When the reaction Si(CH3)2(N(C(CH3)(NCH3))(CH3))* → Me-amd* + Si(CH3)2* on Cu(111) (Me-amd: N,N'-dimethylacetamidinate) is calculated with rev-vdW-DF2 (remark: not checked against measurements), the reaction energy (each species adsorbed separately) is 0.56 eV.
When loss of neutral CH$_3$ from CH$_3$CF$_2$⁻ to form CF$_2$⁻ in the gas phase (parent molecule: 1,1-difluoroethyl radical) is calculated with ωB97M-V//ωB97X-D3(BJ) (remark: not checked against measurements), the dissociation energy at 0 K is 3.09 eV.
We ran ωB97M-V//ωB97X-D3(BJ) on gaseous SnH2(PMe3) (name: dihydrido(trimethylphosphine)tin) and found that its change in the cation's energy on relaxing from the neutral's geometry is -0.62 eV.
When an O atom (bonded to 1 Si at 1.62 Å, 1 Hf at 2.09 Å and 1 La at 2.65 Å; 0.2 Å into the amorphous HfO2 from the SiO2/HfO2 interface nearest the channel's upper face) in a stack of Si(001)/SiO$_2$/HfO$_2$ structure with lanthanum incorporated in the gate dielectric is calculated with HSE06 ΔSCF (remark: atoms' shifts narrowly missed their lab check; one small model of the interface; includes this model's interface dipole), the core-level O 1s binding-energy shift (relative to the mean line inside the amorphous SiO2 on the channel's upper face) is -1.16 eV.
When AsH$_3$ on F-terminated monoclinic ZrO$_2$(-111), 18.0 F per nm² (molecular adsorbate, areal density 0.75 nm⁻²) is calculated with r²SCAN+rVV10 (remark: not checked against measurements; the surface is metastable, as it has a lower form; a bond of the surface opens), the adsorption energy (negative if bound) is -0.51 eV.
When aqueous-phase Ge–H bond breaking induced by OH⁻ in the Ge(SiH$_3$)$_2$F–H cluster representing SiGe (with 3 extra explicit water molecules and 1 M etchant, via an associative route) is calculated with ωB97M-V/C-PCM//B3LYP-D4 (remark: this method missed its lab check; the change with temperature is unreliable; ωB97M-V's barriers for Ge and SiGe are far above those from measured etch rates), the log10 of the Eyring rate per bond in s⁻¹ (80 °C, 1 mol/L of etchant) is -2.1.
When the reaction O-H* + SiHCl3 → O-SiHCl2* + HCl on amorphous SiO$_2$ dried to 1.4 free OH per nm², with strained Si atoms exposed (at a gas pressure of 10 Pa, in a 1.45 nm² simulation cell) is calculated with transition-state theory on HSE06-D3(BJ)//r²SCAN+rVV10 (remark: r2SCAN+rVV10 missed its lab check on sticking probabilities; a higher saddle may lie on the way; one patch of a glass that a learned potential made; the slab has a lower form; with estimated vibrations), the log10 of the rate constant of the reaction from the adsorbed state in s⁻¹ (250 °C) is 2.5.
When the reaction Mo(PhEt)2 → C16H19Mo* + H* (by C-H scission, with the H going to the surface's N; Mo(PhEt)2 = bis(ethylbenzene)molybdenum) on bare TiN(100) surface (1.16 nm² surface unit cell) is calculated with r²SCAN+rVV10 (remark: not checked against measurements; a structure isn't fully relaxed), the reaction energy (from the separated reactants to the adsorbed products) is -0.38 eV.